| Formula | Symmetry | System | Theory | Remark | Result |
|---|---|---|---|---|---|
| Ca3AsP | R-3 | start: r²SCAN | GW (G₀W₀@r2SCAN) | - | calculated band gap 2.4 eV |
| CsB(OH)4 | P4212 | - | HSE06 | - | calculated least direct gap 6.98 eV |
| Y2CCl3 | C2/m | - | r2SCAN+D4 | - | formation energy -2.0 eV per atom |
| CuIn5Se8 | P-4 | - | r2SCAN | - | net magnetic moment 0.0 μB per atom |
| BaAu2Sn2 | P4/nmm | - | r2SCAN, from the optical spectrum | - | plasma energy of the free electrons 4.97 eV |
| TbScW2C3 | Cm | - | PBEsol, quasi-harmonic to first order | - | mean linear thermal expansion at 300 K by PBEsol 5.1 10⁻⁶/K; mean linear thermal expansion from 300 to 1000 K by PBEsol 6.1 10⁻⁶/K; mean Grüneisen parameter at 300 K by PBEsol 1.13; thermal pressure coefficient at 300 K by PBEsol 2.65 MPa/K |
| B19 MoPt | - | - | r2SCAN | - | net magnetic moment 0.0 μB per atom |
| ZrNbC2 | P63/mmc | - | PBEsol | - | formation energy -0.7 eV per atom |
| Pt2B | Pnnm | - | time-dependent LDA | - | main peak of electron energy loss by TDDFT 30.5 eV |
| RbAuI3 | C2/m | - | r2SCAN+rVV10 | - | density-of-states mass of the electrons 1.10 mₑ; electron mass in the lightest direction 0.11 mₑ; electrons' distance to the next band at their edge 2.72 eV; density-of-states mass of the holes 1.03 mₑ; hole mass in the lightest direction 0.25 mₑ; hole mass in the heaviest direction 3.09 mₑ |
| Li2AgF3 | P-3m1 | - | r2SCAN | - | density 4.99 g/cm³; energy above competing phases 19 meV/atom; cohesive energy 3.92 eV/atom |
| AcGaO3 | Cm | - | PBEsol | without LO-TO splitting | highest zone-center phonon frequency 635 cm⁻¹ |